Calculated properties

With harmonic transition-state theory on optB88-vdW//rev-vdW-DF2, we obtain for the loss of one O atom from adsorbed CH$_2$CHO to the Mo(110) surface, leaving CH$_2$CH* and O* (remark: the same calculation in rev-vdW-DF2 missed its lab check on barriers) a lg(k$_{fwd}$/s⁻¹) at 200 °C of 8.1, a lg(k$_{fwd}$/s⁻¹) at 300 °C of 9.0, a lg(k$_{fwd}$/s⁻¹) at 400 °C of 9.6 and a log₁₀(k_−1/s⁻¹), reverse step, per site with θ = 1 for each reacting adsorbate, T = 300 °C of -6.2.

With harmonic transition-state theory on optB88-vdW//rev-vdW-DF2, we obtain for O$_2$* dissociation to 2 O* on Rh(211) pre-covered with 16.9 O atoms/nm² (1.07 nm² of surface per periodic cell) (remark: the same calculation in rev-vdW-DF2 missed its lab check on clean surfaces' barriers; the surface itself rearranges; the layer rearranges into a higher form than its reference, and a lower one may exist; the layer has a lower arrangement that the search missed; may include a further rebuilding of the surface; the layer is metastable) a lg(k$_{fwd}$/s⁻¹) at 200 °C of 10.8, a lg(k$_{fwd}$/s⁻¹) at 300 °C of 11.2 and a lg(k$_{fwd}$/s⁻¹) at 400 °C of 11.6.